| Compound | Symmetry | Case | Theory | Remark | Result | expt. |
|---|---|---|---|---|---|---|
| (010) Ga3BNAs3 surface | No. 8 | film thickness 9.1 Å | PET-OMat-S (machine-learned potential) | - | surface formation energy 0.17 J/m2 | - |
| AuCu2 | I4/mmm | (110) surface, 10.8 Å film | EAM (force field) | - | surface formation energy 1.34 J/m2 | - |
| Föppl-structure lithium peroxide | - | substitutional Zr on the Li site (Zr_Li) (site 2 of 2), substituted fraction x = 1/16 | CAM-B3LYP | - | calculated energy gap between occupied and unoccupied states 4.770 eV; M_tot per cell 3 μ_B; maximum site-projected spin moment 0.439 μ_B | - |
| SbTe | P-3m1 | - | B3LYP | doubtful | calculated max. energy gap near EF 0.368 eV; calculated energy gap between occupied and unoccupied states 0.368 eV | - |
| (110) strontium carbonate surface | No. 40 | film thickness 5.4 Å | HSE06 | - | ionization potential (IP) 6.94 eV | - |
| InI2 | - | (001) film, about 11 Å thick | HSE06 | - | ionization potential (IP) 6.31 eV | - |
| UNi2P2 | I4/mmm | neutral Ni vacancy, 25-atom cell, from the pure elements | LDA | doubtful: it includes the strain energy of another functional's geometry | energy of formation 0.89 eV | - |
| silver antimony sulfide | No. 13 | - | HSE12 | - | calculated VBM–CBM gap 1.49 eV | AgSbS2 (phase not stated): band gap 1.72 eV |
| MgZrTiO5 | C2/m | (001) surface, 10.2 Å film | rMS-RPBEl | - | ionization potential (IP) 5.66 eV | - |
| Zr2N2O | C2/m | - | vdW-DF-cx | - | calculated max. energy gap near EF 1.685 eV; calculated energy gap between occupied and unoccupied states 1.685 eV | - |
| TiTaIr2Co4 | No. 25 | neutral Ir-on-Ti antisite defect (Ir_Ti), 32-atom supercell | GGA-PBEsol | - | average outward relaxation of the first-neighbor shell around the defect -0.026 Å; maximum host-atom displacement Δr_max 0.056 Å | - |
| SrPdAuAs2 | P4/nmm | (100) surface, 8.9 Å film | HSE06 | doubtful: it includes the strain energy of another functional's geometry | surface formation energy 0.72 J/m2 | - |
| NbWMo2Se8 | Imm2 | neutral Se vacancy (site 2 of 4), 24-atom cell | r2SCAN+rVV10 | doubtful: the cell's symmetry or starting geometry may have kept it from a lower structure | N(E) within ~0.4 eV of EF 0.337 states/eV per atom | - |
| BaPdCl4 | No. 60 | substitutional Ga on the Pd site (Ga_Pd), substituted fraction x = 1/4 | HSE06 | doubtful | calculated max. energy gap near EF 1.639 eV | - |
| (110) Rh8Cu surface | No. 139 | film thickness 22.6 Å | GGA-PBEsol | - | surface formation energy 2.76 J/m2 | - |
| (10-10) Y6GaAs2 surface | No. 189 | film thickness 13.6 Å | HISS | - | N(E) within ~0.2 eV of EF 0.600 states/eV per atom | - |